In3GaAs2Sb2 (Pmm2), +3% biaxial strain in the (001) plane / r2SCAN meta-GGA / atomic volume: 31 A^3/atom
Ir2GeB2 (I4/mmm) / GGA-PBEsol / atomic volume: 12 A^3/atom
Pd2Ni2SnGe (C2/m) / HISS / atomic volume: 14 A^3/atom
Cd4S2SeTe (C2) / GGA-PBEsol / atomic volume: 28 A^3/atom
ScIn2YN4 (Pmm2) / HSE06 hybrid DFT / atomic volume: 16 A^3/atom
Ti2TaC (P6_3/mmc), at 15 GPa / r2SCAN meta-GGA / atomic volume: 13 A^3/atom
VW3S3Se5 (P3m1) / rev-vdW-DF2 / atomic volume: 19 A^3/atom
CsKVF2Br4 (I-4m2) / GGA-PBEsol / atomic volume: 30 A^3/atom
Ti12Cu3Ni (I4/mmm) / GGA-PBEsol / atomic volume: 15 A^3/atom
MgCd3S3Se (Fmm2) / GGA-PBEsol / atomic volume: 20 A^3/atom
Sc2Ga4AlInO12 (C2), uniaxial strain ε = +2% along [100] / GGA-PBEsol / atomic volume: 11 A^3/atom
Mg5Zn (Amm2) / HSE06 hybrid DFT / atomic volume: 21 A^3/atom